Computed values

Calculations on Al2GaInSc2N6 [#5] with PET-MAD-S 1.6+D3(BJ) (machine-learned potential) yield a formation energy from the elements of -1.23 eV atom⁻¹.